Calculated properties

| Formula | Symmetry | System | Method | Volume per atom [Å3/atom] |
|---|---|---|---|---|
| Li6SbAs | P4/mmm | 1 + 1 superlattice | DFT-PBEsol | 15.8 |
| trigonal Cd$_{4}$Zn$_{2}$Se$_{5}$Te | P3m1 | at 0.5 GPa | AM05 | 27.6 |
| Sc6As2PSe3 | C2/m | +2.4% uniaxial strain along [100] | DFT (LDA) | 19.1 |
| rhombohedral CsRb$_{2}$Na$_{3}$P$_{2}$ | R$\bar{3}$m | - | PBEsol+D3(BJ) | 32.2 |
| Pt4Al3Ga | Im-3m | - | hybrid DFT (HSE06) | 14.5 |
| monoclinic Ag$_{2}$CdGeTe$_{2}$Se$_{2}$ | C2 | -1.5% biaxial strain in the (100) plane | DFT (LDA) | 27.8 |
| cubic SbRh$_{3}$ | Pm$\bar{3}$m | +1.2% biaxial strain in the (001) plane | SCAN | 15.2 |
| triclinic Ba$_{3}$As$_{2}$P$_{4}$N$_{8}$O$_{6}$ | P$\bar{1}$ | - | TM | 13.5 |